First-principles data

GGA-PBE run on ZrHfSi2O8 (space group Pm, #6) finished: mean distance between the silicon site and the 5 closest atoms = 1.750 Å
GGA-PBE run on SiWO5 (space group Pm) finished: mean distance between the silicon site and the 5 closest atoms = 1.752 Å